Computed values

Q: What does LAK on r2SCAN geometries give for an O atom (bonded to 2 In and 1 Ga; 3.33 Å from the defect) at interstitial H (charge -1; as a hydroxyl; nearest metals Zn at 2.5 Å, In at 2.8 Å, Ga at 2.9 Å, In at 2.9 Å and Ga at 3.5 Å) in amorphous InGaZnO4 of low density (4.75 g/cm³) (remark: such values missed their lab check; a learned potential made the glass; it may ionize in a larger cell; metals trap two of the electrons, and in HSE06 such forms are almost never as stable as charge +1; includes a lasting rearrangement of the glass)?
A: The ¹⁷O quadrupolar coupling constant C_Q is 4.81 MHz.